| Formula | Symmetry | Method | Bulk modulus [GPa] | lab value |
|---|---|---|---|---|
| monoclinic ZrSn3Si4S2O14 | Pm, monoclinic | MACE-MPA-0 (machine-learned potential) | 83 | - |
| luzonite-type In0.25Ga0.75N | - | DFT (r2SCAN) | 179 | - |
| NaCl-type AlP | - | GFN1-xTB (tight binding) | 88 | AlP (F-43m): bulk modulus 95 GPa |
| monoclinic CdHgZn2SeS3 | Pm, monoclinic | DFT-PBEsol | 63 | - |
| trigonal Ge7C | P3m1, trigonal | PET-OMat-S (machine-learned potential) | 66 | - |
| cubic Mg2PbO4 | Fd-3m, cubic | MACE-MPA-0 (machine-learned potential) | 125 | - |
| W3Pd3SiGe2 | P-6 | PET-OMat-S (machine-learned potential) | 192 | - |
| trigonal Al3GaN2P2 | P3m1, trigonal | PET-OMAD-S (machine-learned potential) | 109 | - |